Computed values

## Y4RhIn (F-43m)
r2SCAN results
In 5p orbital occupancy per atom: 2.4
mean energy of the filled indium 5p states measured from the Fermi level: -2.08 eV

## NdMoBO6 (P21/c)
r2SCAN results
Nd 5d orbital occupancy per atom: 1.1
centre of gravity of the occupied Nd 5d states with respect to the top of the valence band: -2.76 eV
Mo 4d orbital occupancy per atom: 3.4
centre of gravity of the occupied Mo 4d states with respect to the top of the valence band: -3.66 eV
B 2p orbital occupancy per atom: 1.1
centre of gravity of the occupied B 2p states with respect to the top of the valence band: -5.19 eV

## Co(O2)F2 (P2/c)
r²SCAN+U+rVV10 results
Co 3d orbital occupancy per atom: 7.1
centre of gravity of the occupied Co 3d states with respect to the top of the valence band: -2.25 eV
O 2p orbital occupancy per atom: 3.7
centre of gravity of the occupied O 2p states with respect to the top of the valence band: -4.62 eV
F 2p orbital occupancy per atom: 5.7
centre of gravity of the occupied F 2p states with respect to the top of the valence band: -4.13 eV

## Na₂Ca₃Br₆Cl₂ (R3̄m, rhombohedral)
r²SCAN+rVV10 results
Br 4p orbital occupancy per atom: 5.7
centre of gravity of the occupied Br 4p states with respect to the top of the valence band: -0.97 eV
Cl 3p orbital occupancy per atom: 5.8
centre of gravity of the occupied Cl 3p states with respect to the top of the valence band: -1.83 eV

## BiMgTiO₅ (P2₁/c, monoclinic)
r2SCAN results
O 2p orbital occupancy per atom: 5.0
mean energy of the filled oxygen 2p states measured from the Fermi level: -3.03 eV

## La₂CoZnN (P4/mmm, tetragonal)
r2SCAN results
La 5d orbital occupancy per atom: 2.3
mean energy of the filled lanthanum 5d states measured from the Fermi level: -1.98 eV
La 4f orbital occupancy per atom: 0.2
mean energy of the filled lanthanum 4f states measured from the Fermi level: -1.59 eV
Co 3d orbital occupancy per atom: 7.5
mean energy of the filled cobalt 3d states measured from the Fermi level: -2.35 eV

## Cs₅AsS₄Br₂ (Amm2, orthorhombic)
r²SCAN+rVV10 results
Cs 5p orbital occupancy per atom: 6.0
centre of gravity of the occupied Cs 5p states with respect to the top of the valence band: -7.71 eV
As 4s orbital occupancy per atom: 1.4
centre of gravity of the occupied As 4s states with respect to the top of the valence band: -12.47 eV
As 4p orbital occupancy per atom: 2.7
S 3p orbital occupancy per atom: 4.9

## ZnFeIrO₆ (P3̄1c, trigonal)
r²SCAN+U results
Zn 3d orbital occupancy per atom: 9.9
centre of gravity of the occupied Zn 3d states with respect to the top of the valence band: -5.01 eV
Fe 3d orbital occupancy per atom: 5.6
centre of gravity of the occupied Fe 3d states with respect to the top of the valence band: -6.03 eV
Ir 5d orbital occupancy per atom: 6.1
centre of gravity of the occupied Ir 5d states with respect to the top of the valence band: -5.08 eV